Simulation summary

* triclinic Y$_2$Pt$_3$Si in P-1, #2: DFT (r2SCAN) V/N 19.2 Å³/atom
* orthorhombic Ti$_3$SiO$_6$ in Cmcm, #63: r2SCAN+U V/N 10.7 Å³/atom
* Zn2HfGeO6 in Pbca: DFT (r2SCAN) V/N 12.7 Å³/atom
* orthorhombic Ir$_2$AsO$_5$ in Pnma, #62: DFT (r2SCAN) V/N 11.5 Å³/atom